Calculations on the Ni1 Ru1 (110) surface [P4/mmm] (10.9 Å film) with PET-OMat-S (machine-learned potential) yield a surface energy γ of 2.45 J/m^2.